formula  space group  case  theory  remark  result
double perovskite Ba2YOsO6  -  Zr_Y, 1 in 4  DFT-PBEsol  not the ground state  electronic density of states near the Fermi level (within about 0.4 eV) 0.305 states/eV per atom; spin polarisation in the vicinity of the Fermi level 9.88 %; total spin moment per cell 9.878 Bohr magnetons
Te2Se  R3m, rhombohedral  isolated sheet, 1 layer  TASK  -  hole conductivity effective mass (directional harmonic mean) 0.632 m_e
AuCrTe2  R-3m  -  DFT-PBEsol  -  net magnetization 0.75 Bohr magnetons per atom
V4SiSb2(101) surface  I4/mcm, tetragonal  8.4 Å film  DFT-PBEsol  -  work function Φ 4.35 eV